WTaN<sub>2</sub> (0 1 0) in Cmc2<sub>1</sub>, thickness t = 8.7 Å by r²SCAN+D3(BJ) → near-Fermi-level density of states (DOS, window half-width ≈ 0.2 eV) 0.315 states/eV per atom
Pd<sub>3</sub>Pt<sub>4</sub> in Immm by PBEsol → near-Fermi-level density of states (DOS, window half-width ≈ 0.2 eV) 1.911 states/eV per atom
Ag2CdP2S6 in C2/c, sheet, 2 layers by HSE06+D3 → energy of cleavage 0.27 J m-2
CrSbSe (0 0 1) in P2<sub>1</sub>3, thickness t = 6.3 Å by HSE06 → electron affinity (EA) 4.90 eV
In<sub>6</sub>Au<sub>4</sub>Ba in P-6m2 by PBEsol (remark: doubtful) → near-Fermi-level density of states (DOS, window half-width ≈ 0.4 eV) 0.380 states/eV per atom
SrPdAgGe2 in I-4m2, Ga substituting for Ge, 1 in 10 by HSE06 → near-Fermi-level density of states (DOS, window half-width ≈ 0.4 eV) 0.369 states/eV per atom
NiZr<sub>2</sub>Ge<sub>2</sub> (0 1 0) in C2/m, thickness t = 7.9 Å by LDA → work function Φ 4.34 eV
TlAgS (0 1 0) in Pnma, thickness t = 8.7 Å by MS0 → electron affinity (EA) 3.62 eV
BaZn2 in Imma, (110) surface, 10.5 Å film by HISS → work function Φ 2.74 eV
Fr2GeAs2 in Ibam by HSE06 → theoretical smallest direct gap 1.534 eV
Al<sub>3</sub>PdNi<sub>4</sub> in P4/mmm by r2SCAN → near-Fermi-level density of states (DOS, window half-width ≈ 0.4 eV) 0.407 states/eV per atom
Pd<sub>2</sub>PtCo<sub>3</sub> in P3m1 by PBEsol+DMFT → largest local d moment surviving at long times in the paramagnet 1.785 Bohr magnetons, maximum equal-time d-shell moment 1.960 Bohr magnetons
Hf<sub>4</sub>C<sub>2</sub>SiGe (11-20) in P-6m2, thickness t = 8.1 Å by rev-vdW-DF2 → near-Fermi-level density of states (DOS, window half-width ≈ 0.2 eV) 0.523 states/eV per atom
A15 PdV<sub>3</sub>, zinc substitutional on vanadium, 4.17% Zn doping by r2SCAN → near-Fermi-level density of states (DOS, window half-width ≈ 0.4 eV) 1.140 states/eV per atom
CuIr (0 0 1) in P4/nmm, thickness t = 14.0 Å by r²SCAN+SOC (remark: doubtful: it includes the strain energy of another functional's geometry) → surface formation energy 3.49 J m-2
In<sub>7</sub>N<sub>2</sub>PAs<sub>4</sub> in Imm2 by r²SCAN+rVV10 → theoretical energy gap between occupied and unoccupied states 0.000 eV
Pt<sub>3</sub>CoSe<sub>6</sub> in R-3 by PBEsol → atomic volume 19.5 A^3/atom
Ti2Nb2CN3 in P4mm, (110) surface, 6.5 Å film by r2SCAN → work function Φ 2.93 eV
Ni3Ti-type Pt<sub>3</sub>Ti by LDA → near-Fermi-level density of states (DOS, window half-width ≈ 0.4 eV) 0.566 states/eV per atom
Mo2SSe2Te, P substituting for Se (site 2 of 2) in a sheet, 1 in 12 by HISS → theoretical energy gap between occupied and unoccupied states 0.911 eV, M<sub>tot</sub> per cell 1 Bohr magnetons, largest on-site spin moment 0.262 Bohr magnetons
PdCo<sub>2</sub>Ni in P3m1 by PBEsol → near-Fermi-level density of states (DOS, window half-width ≈ 0.4 eV) 1.067 states/eV per atom, spin polarisation near the Fermi level -57.67 %, largest on-site spin moment 1.776 Bohr magnetons
Sb2Te2Se in Cm by rev-vdW-DF2 → G<sub>Hill</sub> 20.94 GPa, Young's modulus (Voigt–Reuss–Hill average) 52.13 GPa, frequency of the highest optical mode at Γ in the computed cell 175.7 cm-1, energy relative to the composition-weighted average of Sb<sub>2</sub>Te<sub>3</sub> and Sb<sub>2</sub>Se<sub>3</sub> in their R-3m forms 8.910 meV per atom, Voigt-Reuss-Hill Poisson ratio ν<sub>VRH</sub> 0.245
IrBaSbO<sub>6</sub> (11-20) in P312, thickness t = 5.3 Å by HSE06 → net magnetization 0.00 μB/atom
InScS<sub>2</sub> (11-20) in R-3m, thickness t = 3.7 Å by HSE06 → theoretical band gap 2.94 eV
CuGe2As3 in Cm, Se substituting for As (next to 2 Cu and 2 Ge), 1 in 15 by PBEsol → ΔE<sub>sub</sub> -0.03 eV
Cu<sub>5</sub>Ni (11-20) in P-3m1, thickness t = 3.8 Å by r2SCAN → spin polarisation near the Fermi level -25.72 %, largest on-site spin moment 0.726 Bohr magnetons
NbTaAsP in Cm by LDA → near-Fermi-level density of states (DOS, window half-width ≈ 0.4 eV) 0.237 states/eV per atom
GaInZnSe<sub>3</sub>Te in P1, neutral gallium on the tellurium site, 35 atoms per supercell by r2SCAN → mean outward relaxation of the nearest neighbours around the defect 0.007 Å, maximum atomic displacement in the host lattice 0.186 Å
CaO, scandium substitutional on calcium, 1 out of 16 by HSE06 (remark: doubtful: it includes the strain energy of another functional's geometry) → ΔE<sub>sub</sub> 0.76 eV
Li<sub>2</sub>GeS<sub>3</sub> in Imm2 by r2SCAN → lattice parameter along the a axis 3.697 Å, b 11.53 Å, c-axis length 5.671 Å, density ρ 2.510 g/cm³, mean nearest-neighbour distance 2.261 Å, mean bond length at the S site for 4-fold coordination 2.362 Å
Zr3TiN4 in Cmmm, neutral N interstitial, 32-atom cell by r2SCAN → maximum atomic displacement in the host lattice 0.663 Å
CdPb<sub>5</sub>Se<sub>3</sub>Te<sub>3</sub> in Pmm2, neutral lead vacancy (site 5 of 5), 24-atom supercell, elemental reference states by r2SCAN → E<sub>form</sub> 2.04 eV